amorphous Na-doped SiO2 (20 cation % Na) was studied in r²SCAN+rVV10 (remark: a learned potential made the glass), where its ρ equals 2.344 g/cm^3, its elastic modulus (E) equals 62.1 GPa, its average cation CN equals 4.23, its avg. bond length equals 1.828 angstrom and its formation energy E_f equals -2.89 eV per atom.

Within r²SCAN+rVV10, amorphous Ti54Si38Ta8 oxide (remark: a learned potential made the glass) is found to have a ρ of 3.590 g/cm^3, an elastic modulus (E) of 84.4 GPa, an average cation CN of 4.78, an avg. bond length of 1.816 angstrom and a formation energy E_f of -3.12 eV per atom.

amorphous SbTeSe3 was studied in r²SCAN+rVV10 (remark: a learned potential made the glass), where its ρ equals 5.223 g/cm^3, its elastic modulus (E) equals 19.2 GPa, its avg. bond length equals 2.625 angstrom and its formation energy E_f equals -0.0400 eV per atom.

Within r2SCAN, amorphous nickel-cobalt-boron (60 at.% Ni, 23 at.% Co and 17 at.% B) (remark: a learned potential made the glass) is found to have a ρ of 8.483 g/cm^3, an average coordination number of 11.9, an avg. bond length of 2.397 angstrom and a formation energy E_f of 0.000699 eV per atom.

amorphous Si52B25Zr23 oxide was studied in r²SCAN+rVV10 (remark: a learned potential made the glass), where its ρ equals 2.893 g/cm^3, its elastic modulus (E) equals 60.9 GPa, its average cation CN equals 4.16, its avg. bond length equals 1.716 angstrom and its formation energy E_f equals -3.00 eV per atom.

Within r²SCAN+rVV10, amorphous Zn-Zr-In-O (cation ratio Zn:Zr:In = 65:25:10) (remark: a learned potential made the glass) is found to have a ρ of 5.711 g/cm^3, an elastic modulus (E) of 105 GPa, an average cation CN of 4.88, an avg. bond length of 2.054 angstrom and a formation energy E_f of -2.23 eV per atom.

Within r2SCAN, amorphous cobalt-titanium-boron (74 at.% Co, 11 at.% Ti and 15 at.% B) (remark: a learned potential made the glass) is found to have a ρ of 7.912 g/cm^3, an average coordination number of 12.2, an avg. bond length of 2.467 angstrom and a formation energy E_f of -0.0313 eV per atom.

Within r²SCAN+rVV10, amorphous Si-Ge-P-O (cation ratio Si:Ge:P = 68:26:6) (remark: a learned potential made the glass) is found to have a ρ of 2.657 g/cm^3, an elastic modulus (E) of 59.7 GPa, an average cation CN of 4.04, an avg. bond length of 1.650 angstrom and a formation energy E_f of -2.59 eV per atom.